| formula | theory | remark | ideal work of separation (W_sep) [J m-2] | work of adhesion (capped at twice the metal surface energy) [J m-2] | Young's contact angle [degrees] |
|---|---|---|---|---|---|
| RuAl(110)/polar orthorhombic hafnia-type HfO2(210) | r²SCAN+rVV10 | this method failed a lab check: a work of adhesion's change between two substrates | 1.51 | 1.51 | 116 |